Simulation summary

Task: estimate the rSCAN result for Mg2SnGeO6 (R3, #146).
Answer: electron effective mass 0.32 electron masses

Q: What does PBE give for Na3HF2 (C2/m, #12) (+1.6% strain along [100], no Poisson relaxation)?
A: The electron effective mass is 1.02 electron masses.

Q: What does PBE+D3(BJ) give for Al4Se3S (P-6m2, #187)?
A: The electron effective mass is 0.68 electron masses.

Q: What does r²SCAN give for monoclinic Na2CO3 (biaxially strained by +1% in the (010) plane)?
A: The electron effective mass is 0.62 electron masses.

Q: What does PBE give for m-HfO2 (+2% strain along [010], no Poisson relaxation)?
A: The electron effective mass is 1.36 electron masses.

Q: What does r2SCAN+rVV10 give for YGaAl2N4 (Cm, #8)?
A: The electron effective mass is 0.26 electron masses.

Measurements on PbBi4Te7 (P-3m1) find an electron mass of 0.29 m_e (effective carrier mass, strongly degenerate n-type, plasma edge reflectivity).
Task: estimate the PBE+D3(BJ) result for kochkarite (PbBi4Te7) (biaxially strained by +0.75% in the (0001) plane) (remark: doubtful: the gap is so narrow that the bands may be inverted).
Answer: electron effective mass 0.11 electron masses

Q: What does BLYP give for Sn3SiO8 (Cmmm, #65)?
A: The electron effective mass is 0.21 electron masses.

Q: What does mBJ give for SnGeO4 (Pmn21)?
A: The electron effective mass is 0.27 electron masses.

Q: What does PBE give for KLiNb2O6 (R3, #146)?
A: The electron effective mass is 1.01 electron masses.

Task: estimate the PBE result for HfZrO4 (Cmmm, #65) (biaxially strained by +1.5% in the (001) plane) (remark: doubtful).
Answer: electron effective mass 0.83 electron masses

Q: What does revPBE give for Sc3InN4 (C2/m, #12) (biaxially strained by -1% in the (001) plane)?
A: The electron effective mass is 0.46 electron masses.